Within GGA-PBEsol, a neutral Al vacancy (next to 6 Al, 3 Ta and 3 W) in Ta2WAlC2 in P3m1 (48-atom cell, from the pure elements) is found to have a ΔE<sub>f</sub> of 2.18 eV.